Calculated properties

Task: estimate the HSE06 result for a cobalt-for-tantalum substitution in monoclinic Zn3Ta2O8 [C2/c] (sublattice concentration 1/4).
Answer: ΔE_sub 9.6 eV

Task: estimate the HSE06 result for Ba3Mg2Al7 [C2/m].
Answer: near-Fermi-level density of states (DOS, window half-width ≈ 0.4 eV) 0.380 states/eV per atom

Q: What does r²SCAN+SOC give for a neutral vacancy on the lanthanum sublattice (next to 4 Ag, 8 La and 1 Sr) in tetragonal SrLa2Ag [P4mm] (32-atom host supercell, chemical potentials taken from the elemental phases)?
A: The formation enthalpy is 1.3 eV.

Q: What does r2SCAN give for the (100) facet of tetragonal InP [P4_2/mnm] (t_film = 17.9 Å)?
A: The E_vac − E_CBM is 4.1 eV.
In the lab, InP (F-43m) shows an electron affinity of 4.3 eV ((100) face, cleaned and annealed surface, UV photoemission).

Q: What does optB88-vdW give for hexagonal Pt2Sn3 [P6_3/mmc]?
A: The near-Fermi-level density of states (DOS, window half-width ≈ 0.4 eV) is 0.345 states/eV per atom.

Q: What does PET-OMat-S (machine-learned potential) give for the (0001) surface of Ni3Cu2Al [P-3m1] (6.2 Å film)?
A: The surface energy σ is 1.9 J/m².

Q: What does HSE06 give for a (110) film of Pt4Pd5Zn4 (about 14 Å thick (on the ordered crystal's own axes), with Ir for the outermost Pt)?
A: The theoretical E_gap is 0.0 eV.

Q: What does EV93 give for the (100) facet of orthorhombic CsK2Au2 [Cmc2_1] (t_film = 10.3 Å)?
A: The work function Φ is 2.1 eV.